Simulation summary

Ti3Mo2 (I4/mmm, #139) | HSE06 | average DOS within approximately ±0.2 eV of the Fermi level 0.891 states/eV per atom
Cu3Ir4Ge2 (P-3m1, #164), on the lattice of Cu3Co4Ge2 | LDA | average DOS within approximately ±0.2 eV of the Fermi level 0.469 states/eV per atom
Sc4SbS4 (I4/m), on the lattice of Sc4AsS4 | TM | average DOS within approximately ±0.2 eV of the Fermi level 0.259 states/eV per atom
Mg2CuGa3 (Pmm2, #25) | HSE06 (remark: doubtful: the k-mesh, or the interpolation on it, may be too coarse) | average DOS within approximately ±0.2 eV of the Fermi level 0.248 states/eV per atom
AgLaZnIn2 (I4mm), on the lattice of MgLaZnIn2 | r2SCAN | average DOS within approximately ±0.2 eV of the Fermi level 0.482 states/eV per atom | free-carrier plasma energy averaged over all directions 4.937 eV | intraband plasma frequency ωp (E ∥ ab) 5.211 eV | c-axis Drude plasma frequency 4.339 eV | orientationally averaged ρλ figure of merit 14.38 10⁻¹⁶ Ω m² | (ρλ)_ab 13.13 10⁻¹⁶ Ω m²
NbNi2Si2 (P4/mbm, #127) | LDA (VWN) | average DOS within approximately ±0.2 eV of the Fermi level 0.613 states/eV per atom
Ag9Li (P4/mmm, #123) | r2SCAN (remark: doubtful) | average DOS within approximately ±0.2 eV of the Fermi level 0.244 states/eV per atom
LaHgS2 (Pmma) | LDA | average DOS within approximately ±0.2 eV of the Fermi level 0.617 states/eV per atom
Cu2CdPbS2Se2 (C2, #5), +3.6% shear strain between [010] and [100] | r²SCAN+SOC | average DOS within approximately ±0.2 eV of the Fermi level 0.217 states/eV per atom
TaGa2Al3 (P-4m2, #115) | HSE06 | average DOS within approximately ±0.2 eV of the Fermi level 0.371 states/eV per atom
AgF (P63/mmc), -2.4% biaxial strain in the (0001) plane | PBEsol | average DOS within approximately ±0.2 eV of the Fermi level 0.284 states/eV per atom | avg. Fermi velocity vF 1.396 10⁵ m/s | strain energy per atom 3.503 meV atom⁻¹ | average in-plane stress (σxx + σyy)/2 (tensile > 0) -1.888 GPa
FeGaPb (F-43m, #216) | vdW-DF-cx (remark: not the ground state) | average DOS within approximately ±0.2 eV of the Fermi level 0.980 states/eV per atom | avg. Fermi velocity vF 3.715 10⁵ m/s | spin polarisation near the Fermi level -58.85 % | Voigt–Reuss–Hill shear modulus 23.34 GPa | Hill-averaged Young's modulus 62.86 GPa | elastic constant C11 111.8 GPa
D1a MoNi4, -3% biaxial strain in the (001) plane | TM | average DOS within approximately ±0.2 eV of the Fermi level 1.099 states/eV per atom
B2 rhodium aluminide (Pm-3m, #221), -2% biaxial strain in the (111) plane | AM05+SOC | average DOS within approximately ±0.2 eV of the Fermi level 0.275 states/eV per atom | avg. Fermi velocity vF 5.592 10⁵ m/s
LaYPtPd (Amm2) | HSEsol | average DOS within approximately ±0.2 eV of the Fermi level 0.526 states/eV per atom | avg. Fermi velocity vF 5.361 10⁵ m/s
TiWVC3 (P3m1, #156), -1% biaxial strain in the (10-10) plane | PBEsol | average DOS within approximately ±0.2 eV of the Fermi level 0.454 states/eV per atom | strain energy per atom 4.098 meV atom⁻¹ | average in-plane stress (σxx + σyy)/2 (tensile > 0) -6.886 GPa
TaW2Mo2 (I4/mmm) | r²SCAN+SOC | average DOS within approximately ±0.2 eV of the Fermi level 0.324 states/eV per atom
La4P3Se (I4/mmm), on the lattice of Y4P3Se | r2SCAN | average DOS within approximately ±0.2 eV of the Fermi level 0.223 states/eV per atom
SnGe4C (P3m1, #156) | r2SCAN | average DOS within approximately ±0.2 eV of the Fermi level 0.160 states/eV per atom
AgMnSe2 (I-42d) | HSE06 (remark: not the ground state) | average DOS within approximately ±0.2 eV of the Fermi level 0.337 states/eV per atom | spin polarisation near the Fermi level -54.55 % | highest spin magnetic moment among all atomic sites 4.551 μB
RbCd4P2Bi (R-3m) | PBEsol | average DOS within approximately ±0.2 eV of the Fermi level 0.146 states/eV per atom | Voigt–Reuss–Hill shear modulus 15.99 GPa | Hill-averaged Young's modulus 41.94 GPa | elastic constant C11 73.13 GPa | elastic constant C12 29.92 GPa | elastic constant C13 22.35 GPa
MgScRu (P-62m, #189) | HSE06 (remark: doubtful) | average DOS within approximately ±0.2 eV of the Fermi level 0.389 states/eV per atom
Nb2RhSi2 (P4/mbm) | HSE06 | average DOS within approximately ±0.2 eV of the Fermi level 0.459 states/eV per atom
MoAgNi2 (I-4m2, #119) | AM05 | average DOS within approximately ±0.2 eV of the Fermi level 1.029 states/eV per atom | avg. Fermi velocity vF 2.291 10⁵ m/s
ZrW2Si6 (C222, #21) | r2SCAN (remark: doubtful: the average over energy may be far from the value at the Fermi level itself, and can even change the other way) | average DOS within approximately ±0.2 eV of the Fermi level 0.228 states/eV per atom
Ta3V2 (I4/mmm) | LDA | average DOS within approximately ±0.2 eV of the Fermi level 1.541 states/eV per atom
ordered Sn1.5Si1.5C (P3m1, #156) | SCAN+rVV10 | average DOS within approximately ±0.2 eV of the Fermi level 0.309 states/eV per atom
MnPd (Cmmm) | PBEsol (remark: not the ground state) | average DOS within approximately ±0.2 eV of the Fermi level 0.475 states/eV per atom | spin polarisation near the Fermi level -27.34 % | highest spin magnetic moment among all atomic sites 3.855 μB; vs expt.: MnPd (P4/mmm): ordered moment = 4.4 μB (for Mn, neutron diffraction)
CoPtMn (Imm2, #44) | PBEsol+SOC (remark: doubtful) | average DOS within approximately ±0.2 eV of the Fermi level 1.265 states/eV per atom | highest spin magnetic moment among all atomic sites 2.227 μB | max. abs. orbital moment on a single atom 0.048 μB
Zr3IrAu2Zn3 (P-62m, #189) | HSE06 | average DOS within approximately ±0.2 eV of the Fermi level 0.428 states/eV per atom
Zr2Ti2GeSi (P4mm, #99), +1% biaxial strain in the (001) plane | HSE06 | average DOS within approximately ±0.2 eV of the Fermi level 0.653 states/eV per atom | strain energy per atom 2.654 meV atom⁻¹ | average in-plane stress (σxx + σyy)/2 (tensile > 0) 2.118 GPa
Sc3Mn2Pd (P4/mmm, #123) | r2SCAN | average DOS within approximately ±0.2 eV of the Fermi level 0.983 states/eV per atom | spin polarisation near the Fermi level -35.50 % | highest spin magnetic moment among all atomic sites 3.902 μB